Simulation summary

DFT (r2SCAN) run on Ti2Rh in I4/mmm finished: rms vibrational amplitude of titanium in the c direction at 298 K = 0.064 Å, root mean square atomic displacement (Ti, ⊥ c, 298 K) = 0.061 Å, rms vibrational amplitude of rhodium in the c direction at 298 K = 0.065 Å, root mean square atomic displacement (Rh, ⊥ c, 298 K) = 0.063 Å
r2SCAN+rVV10 run on Ag3NbSe2S2 in Cmm2, #35 finished: r.m.s. amplitude of vibration of selenium parallel to the a axis at 298 K = 0.134 Å, root-mean-square displacement of selenium atoms along b at 298 K = 0.157 Å, rms vibrational amplitude of selenium in the c direction at 298 K = 0.148 Å, r.m.s. amplitude of vibration of sulfur parallel to the a axis at 298 K = 0.155 Å, root-mean-square displacement of sulfur atoms along b at 298 K = 0.130 Å, rms vibrational amplitude of sulfur in the c direction at 298 K = 0.143 Å
DFT (r2SCAN) run on Cu2ZnSnSeS3 in P1, #1 finished: r.m.s. amplitude of vibration of sulfur parallel to the a axis at 298 K = 0.097 Å, root-mean-square displacement of sulfur atoms along b at 298 K = 0.097 Å, rms vibrational amplitude of sulfur in the c direction at 298 K = 0.097 Å
r2SCAN+U+rVV10 run on V3As2O9 in P4bm, #100 finished: rms vibrational amplitude of vanadium in the c direction at 298 K = 0.094 Å, root mean square atomic displacement (V, ⊥ c, 298 K) = 0.063 Å, rms vibrational amplitude of arsenic in the c direction at 298 K = 0.082 Å, root mean square atomic displacement (As, ⊥ c, 298 K) = 0.078 Å, rms vibrational amplitude of oxygen in the c direction at 298 K = 0.107 Å, root mean square atomic displacement (O, ⊥ c, 298 K) = 0.090 Å
DFT (r2SCAN) run on stannite-type Cu2CoSnS4 finished: rms vibrational amplitude of copper in the c direction at 298 K = 0.121 Å, root mean square atomic displacement (Cu, ⊥ c, 298 K) = 0.119 Å, rms vibrational amplitude of cobalt in the c direction at 298 K = 0.095 Å, root mean square atomic displacement (Co, ⊥ c, 298 K) = 0.096 Å, rms vibrational amplitude of tin in the c direction at 298 K = 0.092 Å, root mean square atomic displacement (Sn, ⊥ c, 298 K) = 0.091 Å
DFT (r2SCAN) run on Ca2Hf3O8 in C2/m finished: r.m.s. amplitude of vibration of oxygen parallel to the a axis at 298 K = 0.080 Å, root-mean-square displacement of oxygen atoms along b at 298 K = 0.078 Å, rms vibrational amplitude of oxygen in the c direction at 298 K = 0.080 Å
r2SCAN+U run on MgMo2O5 in Cmcm, #63 finished: r.m.s. amplitude of vibration of oxygen parallel to the a axis at 298 K = 0.095 Å, root-mean-square displacement of oxygen atoms along b at 298 K = 0.078 Å, rms vibrational amplitude of oxygen in the c direction at 298 K = 0.086 Å
DFT (r2SCAN) run on Li2B4O7 in I4_1cd, #110 finished: rms vibrational amplitude of lithium in the c direction at 298 K = 0.141 Å, root mean square atomic displacement (Li, ⊥ c, 298 K) = 0.125 Å, rms vibrational amplitude of boron in the c direction at 298 K = 0.087 Å, root mean square atomic displacement (B, ⊥ c, 298 K) = 0.075 Å, rms vibrational amplitude of oxygen in the c direction at 298 K = 0.101 Å, root mean square atomic displacement (O, ⊥ c, 298 K) = 0.082 Å
DFT (r2SCAN) run on K2PdH4 in I4/mmm, #139 finished: rms vibrational amplitude of potassium in the c direction at 298 K = 0.154 Å, root mean square atomic displacement (K, ⊥ c, 298 K) = 0.170 Å, rms vibrational amplitude of palladium in the c direction at 298 K = 0.131 Å, root mean square atomic displacement (Pd, ⊥ c, 298 K) = 0.140 Å, rms vibrational amplitude of hydrogen in the c direction at 298 K = 0.238 Å, root mean square atomic displacement (H, ⊥ c, 298 K) = 0.192 Å
DFT (r2SCAN) run on AcTiAsO2 in Cmcm, #63 finished: r.m.s. amplitude of vibration of arsenic parallel to the a axis at 298 K = 0.067 Å, root-mean-square displacement of arsenic atoms along b at 298 K = 0.073 Å, rms vibrational amplitude of arsenic in the c direction at 298 K = 0.072 Å, r.m.s. amplitude of vibration of oxygen parallel to the a axis at 298 K = 0.083 Å, root-mean-square displacement of oxygen atoms along b at 298 K = 0.069 Å, rms vibrational amplitude of oxygen in the c direction at 298 K = 0.079 Å
r2SCAN+rVV10 run on GeAsSe in C2/m, #12 finished: r.m.s. amplitude of vibration of selenium parallel to the a axis at 298 K = 0.115 Å, root-mean-square displacement of selenium atoms along b at 298 K = 0.150 Å, rms vibrational amplitude of selenium in the c direction at 298 K = 0.108 Å
DFT (r2SCAN) run on RuAsTe in P2_1/c, #14 finished: r.m.s. amplitude of vibration of tellurium parallel to the a axis at 298 K = 0.061 Å, root-mean-square displacement of tellurium atoms along b at 298 K = 0.058 Å, rms vibrational amplitude of tellurium in the c direction at 298 K = 0.061 Å
DFT (r2SCAN) run on ScTiN2 in R-3m, #166 finished: rms vibrational amplitude of scandium in the c direction at 298 K = 0.056 Å, root mean square atomic displacement (Sc, ⊥ c, 298 K) = 0.052 Å, rms vibrational amplitude of titanium in the c direction at 298 K = 0.053 Å, root mean square atomic displacement (Ti, ⊥ c, 298 K) = 0.060 Å, rms vibrational amplitude of nitrogen in the c direction at 298 K = 0.058 Å, root mean square atomic displacement (N, ⊥ c, 298 K) = 0.059 Å
r2SCAN+rVV10 run on Cd3PCl3 in P-3m1, #164 finished: rms vibrational amplitude of cadmium in the c direction at 298 K = 0.147 Å, root mean square atomic displacement (Cd, ⊥ c, 298 K) = 0.162 Å, rms vibrational amplitude of phosphorus in the c direction at 298 K = 0.111 Å, root mean square atomic displacement (P, ⊥ c, 298 K) = 0.119 Å, rms vibrational amplitude of chlorine in the c direction at 298 K = 0.135 Å, root mean square atomic displacement (Cl, ⊥ c, 298 K) = 0.145 Å
DFT (r2SCAN) run on CaSO3 in P2_1/c, #14 finished: r.m.s. amplitude of vibration of calcium parallel to the a axis at 298 K = 0.101 Å, root-mean-square displacement of calcium atoms along b at 298 K = 0.082 Å, rms vibrational amplitude of calcium in the c direction at 298 K = 0.093 Å, r.m.s. amplitude of vibration of sulfur parallel to the a axis at 298 K = 0.082 Å, root-mean-square displacement of sulfur atoms along b at 298 K = 0.075 Å, rms vibrational amplitude of sulfur in the c direction at 298 K = 0.081 Å
r2SCAN+U run on SrMnO2I in Cmcm finished: r.m.s. amplitude of vibration of strontium parallel to the a axis at 298 K = 0.088 Å, root-mean-square displacement of strontium atoms along b at 298 K = 0.111 Å, rms vibrational amplitude of strontium in the c direction at 298 K = 0.094 Å, r.m.s. amplitude of vibration of manganese parallel to the a axis at 298 K = 0.075 Å, root-mean-square displacement of manganese atoms along b at 298 K = 0.132 Å, rms vibrational amplitude of manganese in the c direction at 298 K = 0.069 Å
DFT (r2SCAN) run on MnTa2Se4 in C2/m, #12 finished: r.m.s. amplitude of vibration of selenium parallel to the a axis at 298 K = 0.078 Å, root-mean-square displacement of selenium atoms along b at 298 K = 0.075 Å, rms vibrational amplitude of selenium in the c direction at 298 K = 0.076 Å
DFT (r2SCAN) run on Ca3Pd in Pnma, #62 finished: r.m.s. amplitude of vibration of calcium parallel to the a axis at 298 K = 0.130 Å, root-mean-square displacement of calcium atoms along b at 298 K = 0.133 Å, rms vibrational amplitude of calcium in the c direction at 298 K = 0.134 Å, r.m.s. amplitude of vibration of palladium parallel to the a axis at 298 K = 0.115 Å, root-mean-square displacement of palladium atoms along b at 298 K = 0.184 Å, rms vibrational amplitude of palladium in the c direction at 298 K = 0.152 Å
r2SCAN+U run on Li2MnSiO4 in Pmn2_1, #31 finished: r.m.s. amplitude of vibration of silicon parallel to the a axis at 298 K = 0.065 Å, root-mean-square displacement of silicon atoms along b at 298 K = 0.071 Å, rms vibrational amplitude of silicon in the c direction at 298 K = 0.071 Å, r.m.s. amplitude of vibration of oxygen parallel to the a axis at 298 K = 0.082 Å, root-mean-square displacement of oxygen atoms along b at 298 K = 0.085 Å, rms vibrational amplitude of oxygen in the c direction at 298 K = 0.087 Å
r2SCAN+rVV10 run on HfGeTe4 in Cmc2_1, #36 finished: r.m.s. amplitude of vibration of tellurium parallel to the a axis at 298 K = 0.102 Å, root-mean-square displacement of tellurium atoms along b at 298 K = 0.110 Å, rms vibrational amplitude of tellurium in the c direction at 298 K = 0.103 Å
r2SCAN+U run on Na2Mn(SO4)2·4H2O in P2_1/c, #14 finished: r.m.s. amplitude of vibration of oxygen parallel to the a axis at 298 K = 0.129 Å, root-mean-square displacement of oxygen atoms along b at 298 K = 0.136 Å, rms vibrational amplitude of oxygen in the c direction at 298 K = 0.133 Å
DFT (r2SCAN) run on CuCoPtS4 in Imma, #74 finished: r.m.s. amplitude of vibration of copper parallel to the a axis at 298 K = 0.094 Å, root-mean-square displacement of copper atoms along b at 298 K = 0.092 Å, rms vibrational amplitude of copper in the c direction at 298 K = 0.092 Å, r.m.s. amplitude of vibration of cobalt parallel to the a axis at 298 K = 0.062 Å, root-mean-square displacement of cobalt atoms along b at 298 K = 0.063 Å, rms vibrational amplitude of cobalt in the c direction at 298 K = 0.062 Å
DFT (r2SCAN) run on Li2CeMgSe4 in P2/m finished: r.m.s. amplitude of vibration of lithium parallel to the a axis at 298 K = 0.173 Å, root-mean-square displacement of lithium atoms along b at 298 K = 0.225 Å, rms vibrational amplitude of lithium in the c direction at 298 K = 0.189 Å, r.m.s. amplitude of vibration of cerium parallel to the a axis at 298 K = 0.104 Å, root-mean-square displacement of cerium atoms along b at 298 K = 0.082 Å, rms vibrational amplitude of cerium in the c direction at 298 K = 0.095 Å
r2SCAN+rVV10 run on PbZrO3 in R-3, #148 finished: rms vibrational amplitude of lead in the c direction at 298 K = 0.110 Å, root mean square atomic displacement (Pb, ⊥ c, 298 K) = 0.096 Å, rms vibrational amplitude of zirconium in the c direction at 298 K = 0.128 Å, root mean square atomic displacement (Zr, ⊥ c, 298 K) = 0.071 Å, rms vibrational amplitude of oxygen in the c direction at 298 K = 0.141 Å, root mean square atomic displacement (O, ⊥ c, 298 K) = 0.097 Å